r²SCAN gives Zr substituting for Ni at the Σ9 (221)[1-10] symmetric tilt grain boundary in CsCl-type NiAl (one Zr atom per 0.25 nm² of boundary, pulled along its normal at 0 K with the lateral lattice held, 56-site bicrystal 4.0 Å across at its narrowest with boundaries 14 Å apart, strain counted from the clean bicrystal's length) (remark: a lower structure of the boundary may exist) a distance between the Al-Ni neighbours that the load stretches most (at the highest stress) of 3.88 Å, a radius of the largest void, to the nearest nucleus (at the highest stress) of 2.2 Å and a largest lateral slip between neighbouring atoms (at the highest stress) of 0.5 Å.